First-principles data

SrTl3 (Pm-3m), (111) surface, 14.1 Å film by vdW-DF3-opt1 => density of states within about 0.2 eV of the Fermi level 0.650 states/eV per atom